Computed values

cyclo[CH(SiI3)CHCHCHCH](a) → cyclo[CH(SiI2)CHCHCHCH](a) + I(a) step on a TaSi2(10-12) slab with Si termination by rev-vdW-DF2 => I-Si distance in the transition state (breaking bond) 4.63 Å, magnitude of the transition state's imaginary frequency (rigid slab) 24 cm-1, net Bader charge on the adsorbate in the transition state -2.04 e, zero-point correction to the forward barrier -0.03 eV
amorphous InGaZnO4, Zn atom (bonded to 4 O and 1 H; to 5 O without the defect; 1.83 Å from the defect) at an O vacancy holding two H (charge +2; as one H on metal and a hydroxyl; the missing O was bonded to 1 In, 1 Ga and 1 Zn; nearest metals Zn at 1.9 Å, Ga at 2.0 Å, In at 2.5 Å, Ga at 2.7 Å and Ga at 3.1 Å) by HSE06 on r2SCAN geometries (remark: such values missed their lab check; a learned potential made the glass) => quadrupole coupling C_Q of ⁶⁷Zn -22.7 MHz
O interstitial in amorphous In-Ga-Zn-O (In:Ga:Zn = 3:2:1), at a site where it rests at charge 0 as a peroxide ion, with O bonded to In at 2.13 Å, and O bonded to In at 2.26 Å, In at 2.36 Å, In at 2.37 Å by DD-PBE0 (remark: a learned potential made the glass; not checked against measurements, and a related check on crystals missed; one site in one model) => transition level below conduction band (0/-2) 0.98 eV, transition level above valence band (0/-2) 2.29 eV
Ge(100)-2×1:H, with a single H on every dimer atom, reaction Ge-H* + SiMe3(NMe2) → Ge-NMe2* + SiHMe3 (SiMe3(NMe2) = (dimethylamino)trimethylsilane), 1.28 nm² supercell, gas pressure 10 Pa by transition-state theory on rev-vdW-DF2//r2SCAN+rVV10 (remark: this method missed its lab check on sticking probabilities; with estimated vibrations) => log10 of the net rate per site in s⁻¹, ignoring competing reactions (150 °C) -16.3, log10 of the net rate per site in s⁻¹, ignoring competing reactions (250 °C) -13.6, log10 of the net rate per site in s⁻¹, ignoring competing reactions (350 °C) -11.7, log10 of the net rate per site in s⁻¹, ignoring competing reactions (450 °C) -10.3
Mo(NH3)(OH)* → Mo(H2O)(NH2)* on the Mo/N-terminated β-Mo2N(001) surface by harmonic transition-state theory on r2SCAN+rVV10//rev-vdW-DF2 (remark: the same calculation in rev-vdW-DF2 missed its lab check on barriers; only an estimate, as no saddle converged; further bonds break past the saddle) => log10 of the forward rate constant in s⁻¹ (200 °C) 2.9, log10 of the forward rate constant in s⁻¹ (300 °C) 4.8, log10 of the forward rate constant in s⁻¹ (400 °C) 6.1, log10 of the backward rate constant in s⁻¹ (300 °C) 7.7
WC in P-6m2, free-standing 0.87 nm diameter [0001] nanowire, 16 atoms per repeat, as W8C8 by PBEsol on rescaled r2SCAN geometries (remark: this method missed its lab check on elements' work functions) => work function 4.97 eV
a-SiO2 (4.1 OH/nm²), reaction O-H* + Mo(NtBu)2(NMe2)2 → O-Mo(NtBu)2(NMe2)* + HNMe2 (Mo(NtBu)2(NMe2)2 = bis(tert-butylimido)bis(dimethylamido)molybdenum) at a full inhibitor layer of bis(dimethylamino)dimethylsilane (bound by SiMe2(NMe2)2 + H* → SiC4H12N* + C2H7N; 2.1 per nm²), 1.45 nm² surface unit cell by HSE06-D3(BJ)//r2SCAN+rVV10 (remark: not checked against measurements; from a constrained structure, not a true saddle; one patch of a glass that a learned potential made; the slab has a lower form) => transition-state energy (relative to the separated reactants) 0.17 eV, activation barrier (from the adsorbed state) 1.04 eV
gas-phase ligand exchange Al(CH3CH(CH3)O)(CH3)2 + SiH3N(CH3)2 → Al(CH3CH(CH3)O)(N(CH3)2)(CH3) + SiH3CH3 by CCSD(T)//ωB97X-D3(BJ) (remark: not checked against measurements) => reaction enthalpy at 298 K -41.0 kJ/mol
cubic AlP, substitutional H impurity at the P site, neutral, off-site H, vacancy–interstitial-like, defect concentration 1×10²⁰ cm⁻³ by HSE06 (partly with r2SCAN force constants) + T-matrix and Boltzmann transport (remark: the same calculation in r2SCAN missed its lab check) => mean phonon-defect scattering rate from the force-constant change alone (1 THz) 0.52 ns⁻¹, mean phonon-defect scattering rate from the force-constant change alone (1.5 THz) 4.2 ns⁻¹, mean phonon-defect scattering rate from the force-constant change alone (2 THz) 39 ns⁻¹, mean phonon-defect scattering rate from the force-constant change alone (3 THz) 160 ns⁻¹, mean phonon-defect scattering rate from the force-constant change alone (4 THz) 100 ns⁻¹, mean phonon-defect scattering rate from the force-constant change alone (6 THz) 99 ns⁻¹
PH3 adsorbed on bare monoclinic HfO2(-111), coverage 0.76 per nm², intact by r2SCAN+rVV10 => shortest bond from adsorbate P to surface Hf 2.83 Å, largest change in P-H bond length on adsorption -0.010 Å
the reaction Ru(CH2CHCHCH2)(PhEt)(g) + 12 (CH3)2NNH2(g) → Ru(s) + 12 CH3NCH2(g) + 12 HCN(g) + 20 H2(g), PhEt: ethylbenzene by r2SCAN+rVV10//rev-vdW-DF2 (remark: this method missed its lab check, putting depositions too far uphill) => electronic reaction energy 25.29 eV, reaction free energy with each gas at 1 bar (200 °C) -2.11 eV, reaction free energy with each gas at 1 bar (300 °C) -6.60 eV, reaction free energy with each gas at 1 bar (400 °C) -11.16 eV
CuAl2 in I4/mcm, (101)-oriented surface, outer planes as cut: Al/Al/Cu/Al at depths of 0.0/1.2/1.5/1.9 Å, axes: 6.0 × 6.0 × 4.9 Å by rev-vdW-DF2 (remark: not checked against measurements) => work function 4.16 eV
reaction Sc(Cp)* → Sc(cyclo[CCHCHCHCH])* + H* on Al/Sc-terminated Al3Sc(111) precovered with 13.8 Al per nm², 1.16 nm² surface supercell by rev-vdW-DF2 (remark: this method missed its lab check on clean surfaces' barriers) => activation barrier from the adsorbed reactant 1.63 eV, energy of the transition state less that on the clean surface, both relative to the gas 0.76 eV
the gas-phase reaction Fe(allyl)2 → Fe(allyl) + allyl by a collision-limit estimate on r2SCAN-D4//PBE0-D3(BJ) (remark: not checked against measurements; a ground state's spin is unsure) => log10 of an upper bound on the high-pressure rate constant in s⁻¹ (200 °C) -17.7, log10 of an upper bound on the high-pressure rate constant in s⁻¹ (300 °C) -11.1, log10 of an upper bound on the high-pressure rate constant in s⁻¹ (400 °C) -6.5
amorphous In-Ga-Zn-O (In:Ga:Zn = 2:1:1), O atom (bonded to 1 In, 1 Ga and 2 Zn; to 2 In, 1 Ga and 1 Zn without the defect; 3.21 Å from the defect) at an O vacancy holding one H (charge -1; as H on metal; the missing O was bonded to 1 In, 1 Ga and 1 Zn; nearest metals Zn at 1.9 Å, In at 2.2 Å, Ga at 2.4 Å, Ga at 3.0 Å and Ga at 3.4 Å) by r²SCAN (remark: not checked against measurements; a learned potential made the glass; metals trap two of the electrons, and in HSE06 such forms are almost never as stable as charge +1; includes a lasting rearrangement of the glass; without the cell's charged background, about 0.2 eV higher per unit of positive charge; with the core hole its sign may differ) => initial-state O 1s binding-energy shift (relative to its element's mean in the defect-free film) -0.19 eV, initial-state O 1s binding-energy shift (relative to the same atom without the defect) -0.40 eV
reaction of adsorbed Mo(OH) with adsorbed H to give adsorbed Mo and adsorbed H2O on the (110) surface of molybdenum by RPBE//rev-vdW-DF2 (remark: the saddle is only one stage's, and another may be higher; DFT didn't follow the whole path) => activation barrier from the separately adsorbed reactants 1.40 eV
HfSi2 in Cmcm, hop of a host Si atom into an adjacent Si vacancy, diffusion step of 3.4 Å between Si sites, from 4c (closest atom Si, 2.58 Å away) to 4c (closest atom Si, 2.39 Å away), displacement 0, -0.2, -0.5 in lattice coordinates by PBEsol + a wind-force scattering model (remark: the same calculation in r2SCAN missed its lab check; its sign is often wrong in transition metals) => electron-wind coefficient K, the wind's effective charge times the resistivity (negative if pushed along the electron flow) (current along the jump) -47 μΩ cm
HCl on 4H-SiC(0001) terminated by one OH group per surface Si atom, molecular adsorption, coverage 1.02 nm⁻² by HSE06-D3//r2SCAN+rVV10 (remark: not checked against measurements; an idealized termination) => adsorption energy (negative if bound) -0.33 eV
gas-phase dissociative electron attachment e⁻ + Ru(dmbd)(CO)2 → Ru(CO)2⁻ + dmbd, dmbd: 2,3-dimethylbutadiene by PBE0-D3(BJ)//ωB97X-D3(BJ) (remark: not checked against measurements) => thermochemical threshold energy at 0 K 1.43 eV
dissociative electron capture by gaseous TaF4Cl to give TaF3Cl + F⁻ by PBE0-D3(BJ)//ωB97X-D3(BJ) (remark: not checked against measurements) => thermochemical threshold energy at 0 K 2.55 eV
HF on wurtzite ZnO(0001) hydroxylated with 5.6 bridging OH per square nanometre, molecular adsorption, coverage 0.92 nm⁻² by RPBE-D3//r2SCAN+rVV10 (remark: not checked against measurements; the slab has an unscreened polarization field; at best metastable, as a reacted form is lower in r2SCAN+rVV10) => adsorption energy (negative if bound) -0.37 eV
slab of Si(110) whose top-layer atoms are each capped with one H, etch step (*Si)(*SiH)2SiH + Cl2(g) → (*Si)(*SiH)2SiCl + HCl(g) (Cl2 replacing H), 1.25 nm² supercell by r2SCAN+rVV10 (remark: its k-points omit Γ, so the gap may be too wide) => highest occupied level of the slab (before the step, relative to vacuum) -5.31 eV, lowest unoccupied level of the slab (before the step, relative to vacuum) -3.23 eV, highest occupied level of the slab (after the step, with any gaseous product gone, relative to vacuum) -5.47 eV, lowest unoccupied level of the slab (after the step, with any gaseous product gone, relative to vacuum) -3.39 eV
gaseous CoCp(CNMe)⁻, doublet, anion of: (cyclopentadienyl)(methyl isocyanide)cobalt by ωB97X-D3(BJ) => shortest Co-C distance (center to ligand) 1.775 Å, longest Co-C distance (center to ligand) 2.387 Å, C-Co-Cp angle 160 degrees
MoSi2 in I4/mmm, freestanding nanowire (growth direction [100], diameter 1.26 nm), 30 atoms/cell, cell formula Mo10Si20, 300 K, I ∥ wire axis by r²SCAN (remark: not checked against measurements) => ballistic conductance 5.32 G₀, ballistic conductance per cross-sectional area 0.329 ×10¹⁵ S/m², ratio to the bulk's ballistic conductance per area 3.04, ratio to the bulk's conductivity (at the same constant relaxation time) 1.66
the reaction acac* + N2H4* → Hacac* + NH2NH* on Rh(211), Hacac: acetylacetone (enol), acac: acetylacetonate by rev-vdW-DF2 (remark: not checked against measurements) => reaction energy (each species adsorbed separately) -0.12 eV
wurtzite AlN in P63mc, complex of a substitutional C impurity at the N site and a missing N atom, charge +3, spin 1/2, about Cs symmetry, nucleus: Al with 2 N at 1.80 Å and 1 C at 1.89 Å, 1.89 Å from the atom with the most spin by HSE06 (remark: the isotropic part lacks core polarization) => isotropic ²⁷Al hyperfine coupling a -42.3 MHz, axial ²⁷Al hyperfine coupling b (A∥ = a + 2b) -1.37 MHz
amorphous In-Ga-Zn oxide (In:Ga:Zn = 4:2:3), Ga atom (bonded to 5 O at 1.88 to 2.05 Å), defect-free, quenched sample 5 by r2SCAN with semicore states (remark: such values missed their lab check; a learned potential made the glass) => quadrupole coupling C_Q of ⁷¹Ga 10.8 MHz
R3m phase of InGaZnO4 with germanium impurities occupying 6.25% of the gallium lattice sites (7.7×10²⁰ per cm³), Ga and Zn ordered into separate layers, periodic impurities in the neutral charge state, lattice vectors from r2SCAN before doping, SOC off by TASK on r2SCAN geometries (remark: the same calculation in HSE06 missed its lab check) => rise of the absorption edge (undoped host with as many electrons in rigid bands) 0.922 eV, optical effective mass (undoped host with as many electrons in rigid bands) 0.402 m_e, unscreened plasma energy (undoped host with as many electrons in rigid bands) 1.62 eV
TiN(111) slab capped by a complete O plane in place of the next N plane, with one O–H bond per three capping O atoms, O atom (bonded to 3 Ti of the surface) of adsorbed atomic O, coverage 1.08 × 10¹⁴ cm⁻² by r2SCAN+rVV10 (remark: an idealized termination; a bond of the surface opens) => shortest bond length O-Ti (to the surface) 1.82 Å, longest bond length O-Ti (to the surface) 2.04 Å, height above the adsorbate-free surface's top heavy atom 0.0 Å
TaC in Fm-3m, neutral missing C atom, referenced to elemental C by r2SCAN+rVV10 on rescaled r2SCAN geometries (remark: not checked against measurements) => defect formation energy 0.61 eV
an isolated pair of neutral N and Re atoms, lowest electronic state found, relative to the separate atoms by scalar-relativistic Hartree-Fock (remark: not checked against measurements; lacks spin-orbit coupling, which matters here) => interaction energy (0.8 Å apart) 139.0 eV, interaction energy (0.9 Å apart) 78.69 eV, interaction energy (1 Å apart) 44.51 eV, interaction energy (1.1 Å apart) 24.78 eV, interaction energy (1.2 Å apart) 13.29 eV, interaction energy (1.3 Å apart) 6.536 eV
anion dissociation (V(O)H2⁻ → VH2 + O⁻, gas phase) by ωB97M-V//ωB97X-D3(BJ) (remark: not checked against measurements; unsure, as CCSD(T) disagrees) => dissociation energy at 0 K 6.56 eV